[r2SCAN meta-GGA] hexagonal La2O3 in P-3m1, Hf on La's site next to Sr on La's site, charge 0, on the O site with 4 La at 2.37 to 2.45 Å (remark: such values missed their lab check, which had only other elements): initial-state La 3d binding-energy shift from the perfect crystal (one atom 2.3 Å from the defect's centre) = -0.08 eV, initial-state La 3d binding-energy shift from the perfect crystal (one atom 3.1 Å from the defect's centre) = -0.03 eV, initial-state La 3d binding-energy shift from the perfect crystal (one atom 3.6 Å from the defect's centre) = -0.01 eV, initial-state La 3d binding-energy shift from the perfect crystal (one atom 4.6 Å from the defect's centre) = 0.21 eV, initial-state La 3d binding-energy shift from the perfect crystal (one atom 4.7 Å from the defect's centre) = -0.05 eV, initial-state La 3d binding-energy shift from the perfect crystal (one atom 5.1 Å from the defect's centre) = -0.22 eV
[r2SCAN meta-GGA] rhombohedral LaAlO3 in R-3c, Co on Al's site, charge 0 (remark: such values missed their lab check, which had only other elements): initial-state La 3d binding-energy shift from the perfect crystal (mean over 8 atoms 3.3 Å from the defect's centre) = -0.04 eV, initial-state Al 2p binding-energy shift from the perfect crystal (mean over 2 atoms 3.8 Å from the defect's centre) = 0.06 eV